Simulation summary

LDA gives the (110) facet of Nb$_5$Ir$_4$Pd intermetallic (space group #123) (6.0 Å film) (remark: doubtful: it includes the strain energy of another functional's geometry) a surface energy of 3.18 J/m². MACE-MPA-0 (machine-learned potential) gives the (101) surface of SrSc2In3 (space group P4/mmm) (6.9 Å film) a surface energy of 0.91 J/m². LDA predicts that the (010) facet of CoCu$_4$Al$_5$ intermetallic (space group #12) (8.0 Å film) (remark: doubtful: it includes the strain energy of another functional's geometry) has a surface energy of 1.75 J/m². r²SCAN predicts that the (0001) facet of francium arsenide (Fr$_3$As) (space group #194) (11.3 Å film) has a surface energy of 0.15 J/m². BEEF-vdW predicts that the (100) facet of francium lithium magnesium telluride (FrLiMgTe$_2$) (space group #119) (6.9 Å film) (remark: doubtful: it includes the strain energy of another functional's geometry) has a surface energy of 0.46 J/m². PBEsol+SOC gives the (010) surface of monoclinic wolframite-type CuWO4 (space group P2/c) (5.5 Å film) (remark: not the ground state; doubtful: it includes the strain energy of another functional's geometry) a surface energy of 0.32 J/m². HSE predicts that the (11-20) surface of hcp Au (space group P63/mmc) (7.1 Å film) (remark: doubtful: it includes the strain energy of another functional's geometry) has a surface energy of 0.94 J/m². Experimentally, Au (Fm-3m) has a mean surface energy of 1.39 J/m² (at the melting point). LDA predicts that the SrSi2-type BaSi$_2$ (001) surface (11.7 Å film) (remark: doubtful: it includes the strain energy of another functional's geometry) has a surface energy of 0.90 J/m². r²SCAN+SOC predicts that the (11-20) facet of Rh$_3$Cu intermetallic (space group #166) (6.7 Å film) (remark: doubtful: it includes the strain energy of another functional's geometry) has a surface energy of 2.44 J/m². LDA predicts that the (100) facet of zirconium vanadium boride (ZrV$_2$B$_2$) (space group #139) (10.2 Å film) (remark: doubtful: it includes the strain energy of another functional's geometry) has a surface energy of 3.46 J/m². r²SCAN gives the (001) facet of strontium calcium indium nitride (SrCaInN) (space group #63) (9.9 Å film) a surface energy of 0.67 J/m². PET-OMAD-S (machine-learned potential) predicts that the (110) facet of Y$_2$PtAg intermetallic (space group #123) (9.9 Å film) has a surface energy of 0.94 J/m². HSE predicts that the (100) facet of MoPt$_2$ intermetallic (space group #71) (5.5 Å film) (remark: doubtful: it includes the strain energy of another functional's geometry) has a surface energy of 2.26 J/m². r²SCAN+rVV10 gives the (11-20) facet of magnesium lanthanum niobium oxide (MgLa$_2$NbO$_6$) (space group #148) (11.4 Å film) (remark: doubtful: it includes the strain energy of another functional's geometry) a surface energy of 1.17 J/m². r²SCAN predicts that the (11-20) facet of FeIr$_2$Pd intermetallic (space group #160) (8.1 Å film) has a surface energy of 2.33 J/m². HSE gives the (100) facet of Ta$_3$W$_2$Mo$_2$ intermetallic (space group #2) (8.1 Å film) (remark: doubtful: it includes the strain energy of another functional's geometry) a surface energy of 3.38 J/m². PET-OMat-S (machine-learned potential) predicts that the (110) facet of Fe$_7$Co intermetallic (space group #69) (9.9 Å film) has a surface energy of 2.39 J/m². r²SCAN+SOC gives the Zn$_3$Cd$_3$S$_4$Se$_2$ (100) surface (space group #5) (18.1 Å film) (remark: doubtful: it includes the strain energy of another functional's geometry) a surface energy of 0.41 J/m². r²SCAN predicts that the (11-20) facet of sodium thallium chromium chloride (NaTl$_2$CrCl$_6$) (space group #164) (13.8 Å film) has a surface energy of 0.13 J/m². LDA gives the (001) facet of Au$_2$Cu intermetallic (space group #139) (22.9 Å film) (remark: doubtful: it includes the strain energy of another functional's geometry) a surface energy of 1.15 J/m². PBEsol+D3(BJ) gives the Al$_2$Si$_2$O$_7$ (010) surface (space group #14) (4.7 Å film) (remark: doubtful: it includes the strain energy of another functional's geometry) a surface energy of 1.10 J/m². GGA-PBEsol gives the (10-10) surface of Y2Ni3Cu (space group P63/mmc) (4.4 Å film) a surface energy of 1.43 J/m². HSE gives the (001) facet of chromium germanide (CrGe$_2$) (space group #62) (8.2 Å film) (remark: doubtful: it includes the strain energy of another functional's geometry) a surface energy of 0.80 J/m². HSE gives the (100) facet of gallium aluminum arsenide (GaAl$_2$As$_3$) (space group #31) (12.1 Å film) a surface energy of 0.77 J/m².